According to PET-MAD-S 1.6 (machine-learned potential), F substituting for B in NiB [Cmcm] (1 in 12) has a substitution energy of -0.16 eV.